DFT results

Ge2Si7C3 [Cm], neutral Si vacancy (site 7 of 7), 36-atom cell by DFT-r2SCAN (remark: doubtful: the moment doesn't fit the electron count, so bands are partly filled on this k-mesh) → total magnetization of the cell 0.800 Bohr magnetons, maximum local spin moment 0.188 Bohr magnetons